Q: What does r²SCAN give for orthorhombic GaAlN₂ in Pmc2₁?
A: The elastic constant (C44) is 108 GPa, the elastic constant (C55) is 107 GPa and the elastic constant (C66) is 123 GPa.